compound & space group & system & theory & remark & result \\
\hline
a 2-atom Nb cluster on α-cristobalite SiO2(101) with 4.9 F per nm² & - & lowest form found, unreacted with the surface & DFT (PBEsol) & the same calculation in r2SCAN+rVV10 missed its lab check; rests on an intact structure that is metastable against reacting with the surface; the flat form isn't level & average adatom–adatom binding energy per atom of the cluster, isolated-adatom reference (positive = attractive) 2.80 eV; dissociation energy for loss of one atom as an isolated adatom 5.60 eV; E$_{form}$ per atom (vs. bulk metal) 4.49 eV \\
C2 adsorbed on CHC-precovered Rh(111) with 3.0 CHC per nm² & - & surface cell area 1.01 nm² & optB88-vdW//rev-vdW-DF2 & the same calculation in rev-vdW-DF2 missed its lab check on clean surfaces & reaction energy of formation from gaseous CH$_{4}$ and gaseous H$_{2}$ 3.89 eV; adsorption energy penalty vs. the clean surface (positive = weaker binding) 0.26 eV \\
boron nitride (BN) & - & lattice N atom given an initial recoil energy, hexagonal BN structure, bonded to 3 B, 192-atom cell at 0 K, at r2SCAN+rVV10's lattice, kicked about 3° off [0001], 88° from pointing at a bonded neighbour, on a line that passes 0.2 Å from the B atom 3.2 Å ahead & r2SCAN molecular dynamics & - & peak displacement of the struck atom (11.9 eV recoil) 1.55 angstrom; peak displacement of the struck atom (14.3 eV recoil) 1.70 angstrom; peak displacement of the struck atom (17.2 eV recoil) 1.85 angstrom; peak displacement of the struck atom (20.6 eV recoil) 2.03 angstrom; peak displacement of the struck atom (24.8 eV recoil) 2.80 angstrom; peak displacement of the struck atom (29.7 eV recoil) 2.98 angstrom \\
unsupported (110) thin film of I41/amd anatase TiO$_{2}$ with a thickness of 12 metal-atom layers & - & double-sided HF adsorption, 1 per side per 25 Å² cell & r2SCAN+rVV10 & not checked against measurements; sensitive to the arrangement of H; the k-mesh can miss a band edge & χ (bulk CBM, two-surface average) 6.67 eV \\
gas-phase formation of SiH$_{2}$ClOC(CH$_{3}$)(O) and HCl from SiH$_{2}$Cl$_{2}$ and CH$_{3}$C(O)OH by protonolysis & - & - & r2SCAN-D4//ωB97X-D3(BJ) & - & molar reaction enthalpy Δ$_{r}$H at T = 298 K 3.1 kJ mol⁻¹ \\
elementary step SiH$_{3}$Cl* → SiH$_{2}$Cl* + H* on NiSi(111) (Ni/Si termination) precovered with 1.9 ethylcyclopentadienyl (EtCp) per nm² & - & surface cell area 1.54 nm² & harmonic transition-state theory on optB88-vdW//rev-vdW-DF2 & the same calculation in rev-vdW-DF2 missed its lab check on clean surfaces' barriers; an adsorbed state may be short-lived; no saddle, as the path falls straight to the products & lg(k$_{fwd}$/s⁻¹) at 200 °C 10.9; lg(k$_{fwd}$/s⁻¹) at 300 °C 11.2; lg(k$_{fwd}$/s⁻¹) at 400 °C 11.3 \\
HfO2 & Pca21 & Lu on Hf's site, charge +1, spin 1, about C1 symmetry, nucleus: O with 3 Hf at 2.05 to 2.29 Å, 2.36 Å from the atom with the most spin & PBEsol on HSE06 geometries & a lower, rearranged state exists; the electron may be partly the host's own & ¹⁷O Fermi contact term -11.4 MHz; anisotropic part b of the ¹⁷O hyperfine interaction (A∥ = a$_{iso}$ + 2b) -22.5 MHz; ¹⁷O quadrupole coupling constant -4.39 MHz; integrated spin magnetization in the atom's Voronoi volume 0.297 electrons \\
cubic metallic silver (Ag) & No. 225 & substitutional In-Mn pair (both on Ag sites), 5.05 Å pair in a 108-site cell, parent sites 5.03 Å apart, 2 host atoms common to both first shells & r2SCAN meta-GGA & - & V$_{rel}$(pair) − ΣV_rel(isolated defects) 0.4 Å3; maximum host-atom displacement 0.04 angstrom; QTAIM atomic charge q(In) 0.46 e; minimum In-Ag distance 2.92 angstrom; distance of the indium atom from its nominal lattice position 0.00 angstrom; QTAIM atomic charge q(Mn) 0.82 e \\
hexagonal La2O3 & P-3m1 & Bi on La's site, charge +2, on the O site with 4 La at 2.37 to 2.45 Å, atom: Bi with 6 O at 2.12 to 2.21 Å, part of the defect & PBEsol ΔSCF on r2SCAN geometries & such values missed their lab check, which had only other elements; the frozen core may make Bi's shifts too large; less sure, as charge may have moved towards the hole & Bi 4f XPS chemical shift vs. Bi on the La site (q = 0) 0.37 eV \\
the aqueous cleavage of the Si-Sn bond of SiH2(OH)-SnH3 (a cluster model of SiGeSn) by F⁻ & - & 3 further explicit waters, etchant at 1 mol/L, associative path & DLPNO-CCSD(T)/CBS//B3LYP-D4 plus ωB97M-V/SMD solvation & this method missed its lab check & reactant-complex free energy at 25 °C, referenced to the free reactants 25.0 kJ mol⁻¹; G(first intermediate, adduct) − G(separated reactants) at 25 °C 34.9 kJ mol⁻¹; relative Gibbs energy ΔG of INT2 (bond cleaved, incoming group bound to the central atom, 25 °C, separated reactants as zero) -11.3 kJ mol⁻¹; free energy of the H-transfer transition state TS3 relative to the isolated reactants at 25 °C 18.2 kJ mol⁻¹; ΔG(separated reactants → product complex) at 25 °C -47.0 kJ mol⁻¹ \\
tetragonal GaAlSb$_{2}$ & No. 115 & iron at the aluminum position (Fe$_{\mathrm{Al}}$), ordered alloy & DD-RSH-CAM & spin-orbit coupling matters here, and is left out; may be too deep; less sure for a partly filled d or f shell; this method missed its lab check & trap level E$_{t}$ − E$_{v}$ (1−/0) 0.20 eV; trap depth E$_{c}$ − E$_{t}$ (1−/0) 0.97 eV \\
bare wurtzite ZnO(10-10) & - & reaction H2O → OH* + H* (dissociative adsorption), 1.34 nm² supercell & r2SCAN+rVV10 & charges from the smooth valence density & effective Bader charge at the TS geometry of the Zn atom taking part in the reaction 1.29 e; effective Bader charge at the TS geometry of the H atom taking part in the reaction 0.64 e \\